DFT results

With PBEsol, we obtain for the lithium vanadium arsenide Li7VAs4 (space group No. 15) a length of lattice vector a of 13.27 Å, a b of 6.016 Å, a c-axis length of 11.91 Å, a calculated density of 3.122 g/cm³, a mean nearest-neighbour distance of 2.483 Å and a conventional unit-cell parameter β of 116.7 deg. Calculations on trigonal Se (space group P3121) with PBE (remark: doubtful) yield a length of lattice vector a of 4.510 Å. When it is measured, a = 4.36 Å (γ, hexagonal). Calculations on GeAs2S2Te2 (space group Cm) (at 6 GPa) with PBEsol yield a length of lattice vector a of 11.50 Å, a b of 5.386 Å, a c-axis length of 10.70 Å, a calculated density of 5.960 g/cm³, a mean nearest-neighbour distance of 2.482 Å and a smallest first-neighbour distance of arsenic of 2.301 Å. Calculations on ordered Ga0.75Al0.25As (space group No. 156) with PBEsol yield a length of lattice vector a of 4.011 Å, a c-axis length of 26.41 Å, a calculated density of 4.836 g/cm³, a mean nearest-neighbour distance of 2.460 Å, a smallest first-neighbour distance of aluminum of 2.457 Å and a maximum first-shell Al–neighbour separation r_max of 2.469 Å. With PBEsol, we obtain for 15R-ZnS a length of lattice vector a of 3.785 Å, a c-axis length of 46.45 Å, a calculated density of 4.210 g/cm³, a mean nearest-neighbour distance of 2.319 Å and a d_min(Zn–any atom) of 2.318 Å. Experiment gives it a = 3.82, c = 46.8 Å (15R, hexagonal axes). Experiment gives ZnS (phase not stated) a density of 4.079 g/cm³ (300 K). With PBEsol, we obtain for AlSbP2Br2 (space group No. 10) (at 4 GPa) a length of lattice vector a of 4.510 Å, a b of 3.811 Å, a c-axis length of 7.573 Å, a calculated density of 4.775 g/cm³, a mean nearest-neighbour distance of 2.434 Å and a smallest first-neighbour distance of phosphorus of 2.115 Å. With PBEsol, we obtain for Nb7Co6 mu phase (-1% uniaxial strain along [0001]) a length of lattice vector a of 4.927 Å, a c-axis length of 25.48 Å, a calculated density of 9.333 g/cm³, a mean nearest-neighbour distance of 2.505 Å, a smallest first-neighbour distance of niobium of 2.474 Å and a maximum first-shell Nb–neighbour separation r_max of 3.122 Å. Calculations on ordered Mg2Ge0.5Si0.5O4 (space group No. 156) (-1.6% uniaxial strain along [0001]) with r2SCAN yield a length of lattice vector a of 5.980 Å, a c-axis length of 4.778 Å, a calculated density of 3.658 g/cm³, a mean nearest-neighbour distance of 1.796 Å, a smallest first-neighbour distance of silicon of 1.616 Å and a maximum first-shell Si–neighbour separation r_max of 1.653 Å.